DFT results

Within ωB97M-V/SMD//B3LYP-D4, the cleavage of the Ge–Si bond by aqueous HF2⁻ in the GeHF2-SiH3 cluster model of SiGe (3 extra explicit H2O, [etchant] = 1 M, associative pathway) (remark: this method missed its lab check; B3LYP-D4 and ωB97M-V disagree, so the saddle may be misplaced; ωB97M-V's barriers for Ge and SiGe are far above those from measured etch rates) is found to have a Gibbs free energy barrier at 25 °C (largest rise from the reactants or any preceding minimum) of 148.2 kJ/mol, a log10(k_Eyring/s⁻¹) per bond at 25 °C with 1 mol/L etchant of -13.2 and a decimal logarithm of the second-order Eyring rate coefficient per bond in dm³ mol⁻¹ s⁻¹ at 25 °C and infinite dilution of -13.2.
Within PBE0-D3(BJ)/SMD//B3LYP-D4, the cleavage of the Si–O bond by aqueous HF2⁻ in the Si(OSiH3)(OH)F-OSiH3 cluster model of SiO2 (3 extra explicit H2O, [etchant] = 1 M, associative pathway) (remark: this method missed its lab check) is found to have a Gibbs free energy barrier at 25 °C (largest rise from the reactants or any preceding minimum) of 50.1 kJ/mol and a log10(k_Eyring/s⁻¹) per bond at 25 °C with 1 mol/L etchant of 4.0.
Within LC-ωPBE-D3(BJ)/SMD//B3LYP-D4, aqueous Si-N bond scission in Si(NHSiH3)F2-NHSiH3 (a cluster representing silicon nitride) by HF in the presence of H3O⁺ (explicit solvation by 3 extra waters, 1 molar etchant in preassociated form, associative channel, distinct from the lowest channel identified) (remark: this method missed its lab check; ωB97M-V's Si-N barriers are far below those from measured etch rates) is found to have a Gibbs free energy barrier at 25 °C (largest rise from the reactants or any preceding minimum) of 54.7 kJ/mol.
Si-N bond scission by aqueous H2SO4 in Si(NH2)2F-NHSiH3 (a model cluster for Si3N4) (extra explicit H2O: 3, etchant: 1 mol/L, preassociated, mechanism: associative) was studied in ωB97M-V/SMD//B3LYP-D4 (remark: this method missed its lab check; probably overstates the barrier, as another protonated group would leave first; ωB97M-V's Si-N barriers are far below those from measured etch rates), where its Gibbs free energy barrier at 25 °C (largest rise from the reactants or any preceding minimum) equals 36.6 kJ/mol and its log10(k_Eyring/s⁻¹) per bond at 25 °C with 1 mol/L pre-associated etchant equals 6.4.
the splitting of the silicon–hydrogen bond of SiH(SiH3)2–H (a cluster mimicking silicon) by NH3 dissolved in water (3 additional explicit water molecules, 1 M etchant, direct pathway without adduct formation) was studied in DLPNO-CCSD(T)/CBS//B3LYP-D4 plus ωB97M-V/SMD solvation (remark: this method missed its lab check; rough, as its top isn't a saddle), where its Gibbs free energy barrier at 25 °C (largest rise from the reactants or any preceding minimum) equals 178.3 kJ/mol and its log10(k_Eyring/s⁻¹) per bond at 25 °C with 1 mol/L etchant equals -18.5.
Within r2SCAN-D4/SMD//B3LYP-D4, the aqueous oxidation of the Ga-Sb bond of GaCl2(H2O)-SbH2 (a cluster model of GaSb) by Br2 (3 further explicit waters, etchant at 1 mol/L, multistep oxidation) (remark: this method missed its lab check; rough, as its top isn't a saddle; B3LYP-D4 and ωB97M-V disagree, so the saddle may be misplaced; the metal has fewer neighbors than in many solids, so may react far more easily than its film; the metal may hold too few waters; ωB97M-V's barriers on metals are below measured ones) is found to have a Gibbs free energy barrier at 25 °C (largest rise from the reactants or any preceding minimum) of 31.0 kJ/mol and a log10(k_Eyring/s⁻¹) per bond at 25 °C with 1 mol/L etchant of 7.4.
Within ωB97M-V/SMD//B3LYP-D4, the wet-etch reaction in which aqueous HF2⁻ breaks the Ge-Ge bond of germanium modeled as a Ge(GeH3)F2-GeH3 cluster (with 3 extra explicit water molecules and 1 M etchant, via an associative route other than the lowest route identified) (remark: this method missed its lab check; rough, as a constrained structure stands in for a saddle; ωB97M-V's barriers for Ge and SiGe are far above those from measured etch rates) is found to have a Gibbs free energy barrier at 25 °C (largest rise from the reactants or any preceding minimum) of 132.4 kJ/mol.
Within ωB97M-V/SMD//B3LYP-D4, the cleavage of the Si–O bond by aqueous HF2⁻ in the Si(OH)F2-OSiH3 cluster model of SiO2 (6 extra explicit H2O, [etchant] = 1 M, associative pathway) (remark: this method missed its lab check) is found to have a largest free energy barrier at 25 °C measured from the reactants or any preceding on- or off-pathway minimum of 29.4 kJ/mol and a log10(k_Eyring/s⁻¹) per bond at 25 °C with 1 mol/L etchant of 7.6.
Ga-As bond breaking by H3PO4(aq) in GaAs modeled as a Ga(OH)2(H2O)-AsH2 cluster (2 extra explicit H2O, [etchant] = 1 M, incoming ligand coordinates to the metal first) was studied in PBE0-D3(BJ)/SMD//B3LYP-D4 (remark: this method missed its lab check; the metal has fewer neighbors than in many solids, so may react far more easily than its film; the metal may hold too few waters; ωB97M-V's barriers on metals are below measured ones), where its Gibbs free energy barrier at 25 °C (largest rise from the reactants or any preceding minimum) equals 57.7 kJ/mol and its log10(k_Eyring/s⁻¹) per bond at 25 °C with 1 mol/L etchant equals 2.7.
the aqueous cleavage of the Si-O bond of Si(OSiH3)F2-OSiH3 (a cluster model of SiO2) by HF2⁻ with NH4⁺ (3 further explicit waters, etchant at 1 mol/L, its parts already together, an alternative to the lowest path found, associative path) was studied in r2SCAN-D4/SMD//B3LYP-D4 (remark: this method missed its lab check), where its Gibbs free energy barrier at 25 °C (largest rise from the reactants or any preceding minimum) equals 25.4 kJ/mol.
Within DLPNO-CCSD(T)/CBS//B3LYP-D4 plus ωB97M-V/SMD solvation, the aqueous cleavage of the Si-N bond of Si(OH)3-NH2 (a cluster model of silicon nitride) by water (helped by NH4⁺) (3 further explicit waters, etchant at 1 mol/L, associative path) (remark: this method missed its lab check; ωB97M-V's Si-N barriers are far below those from measured etch rates) is found to have a Gibbs free energy barrier at 25 °C (largest rise from the reactants or any preceding minimum) of 44.4 kJ/mol and a log10(k_Eyring/s⁻¹) per bond at 25 °C with 1 mol/L etchant of 5.0.
Within ωB97M-V/SMD//B3LYP-D4, Si(CH3)3–OSiH3 + NH2O⁻(aq) (Si–O cleavage, low-k SiCOH cluster model) (3 extra explicit H2O, [etchant] = 1 M, associative pathway) (remark: this method missed its lab check) is found to have a Gibbs free energy barrier at 25 °C (largest rise from the reactants or any preceding minimum) of 53.9 kJ/mol, a log10(k_Eyring/s⁻¹) per bond at 25 °C with 1 mol/L etchant of 3.4 and a decimal logarithm of the second-order Eyring rate coefficient per bond in dm³ mol⁻¹ s⁻¹ at 25 °C and infinite dilution of 3.4.
the water-induced splitting of the Si–N linkage of Si(NH2)(OH)2-NHSiH3 (a molecular model of silicon nitride) in aqueous media (associative pathway in pure water, 3 extra explicit H2O) was studied in ωB97M-V/SMD//B3LYP-D4 (remark: this method missed its lab check; ωB97M-V's Si-N barriers are far below those from measured etch rates), where its Gibbs free energy barrier at 25 °C (largest rise from the reactants or any preceding minimum) equals 53.8 kJ/mol and its log10 of the reaction rate per bond in 1/s from the Eyring equation for pure water at 25 °C equals 3.4.
the cleavage of the Si–C bond by aqueous HF2⁻ in the Si(NH2)3-CH2SiH3 cluster model of SiCN (3 extra explicit H2O, [etchant] = 1 M, associative pathway) was studied in LC-ωPBE-D3(BJ)/SMD//B3LYP-D4 (remark: this method missed its lab check; probably overstates the barrier, as another protonated group would leave first), where its largest free energy barrier at 25 °C measured from the reactants or any preceding on- or off-pathway minimum equals 132.5 kJ/mol and its log10(k_Eyring/s⁻¹) per bond at 25 °C with 1 mol/L etchant equals -10.4.
the aqueous cleavage of the Y-O bond of Y(OH)2(H2O)-OY(OH)2(H2O) (a cluster model of Y2O3) by OH⁻ (3 further explicit waters, etchant at 1 mol/L, hydrolysis) was studied in ωB97M-V/C-PCM//B3LYP-D4 (remark: this method missed its lab check; the metal has fewer neighbors than in many solids, so may react far more easily than its film; the metal may hold too few waters; ωB97M-V's barriers on metals are below measured ones; forms with a further bridge, which can be much lower, were left out), where its Gibbs free energy barrier at 25 °C (largest rise from the reactants or any preceding minimum) equals 49.9 kJ/mol and its log10(k_Eyring/s⁻¹) per bond at 25 °C with 1 mol/L etchant equals 4.0.
the aqueous cleavage of the Si-O bond of Si(OH)2-O in the ring Si(OH)2O(SiH2O)4 (a cluster model of SiO2) by F⁻ (3 extra explicit H2O, [etchant] = 1 M, associative pathway) was studied in ωB97M-V/C-PCM//B3LYP-D4 (remark: this method missed its lab check), where its Gibbs free energy barrier at 25 °C (largest rise from the reactants or any preceding minimum) equals 47.3 kJ/mol and its log10(k_Eyring/s⁻¹) per bond at 25 °C with 1 mol/L etchant equals 4.5.